formula  symmetry  case  functional  remark  result
nitrided SiO2 on Si(001)  -  Si atom (bonded to 3 O at 1.60 to 1.63 Å and 1 Se at 2.22 Å; bonded to the added Se; 2.2 Å into the amorphous SiO2 from the interface) at an N dangling bond (backed by two Si) with Se in place of the N (charge 0; 2.1 Å into the amorphous SiO2 from the interface) in a stack  HSE06 ΔSCF  atoms' shifts narrowly missed their lab check; one small model of the interface; the frozen core made Si's shifts 12% too large in test molecules; includes this model's interface dipole  Si 2p binding energy shift with respect to the average in the interior of defect-free silicon 3.36 eV
SiO2 on 4H-SiC(11-20)  -  Si atom (bonded to 4 O at 1.61 to 1.63 Å; 5.4 Å into the amorphous SiO2 from the interface) in a stack  HSE06 ΔSCF  atoms' shifts narrowly missed their lab check; one small model of the interface; the frozen core made Si's shifts 12% too large in test molecules; includes this model's interface dipole  EB − ⟨EB⟩ for Si 2p (average taken inside the 4H-SiC) 2.59 eV
diamond cubic Si  Fd-3m  Al on Si's site next to interstitial C, charge -1, atom: Si with 1 C at 1.80 Å, 3 Si at 2.33 to 2.44 Å and 1 Al at 2.63 Å, 1.8 Å from the defect  r2SCAN ΔSCF  such values missed their lab check; one k-point can split like atoms by about 0.3 eV; the frozen core may make Si's shifts 10 to 20% too large  Si 2p core-level shift (CLS) referenced to the ideal bulk crystal -0.18 eV; initial-state contribution to the Si 2p core-level shift relative to the perfect crystal -0.24 eV; core-hole screening component of the silicon 2p XPS chemical shift vs. the defect-free crystal 0.06 eV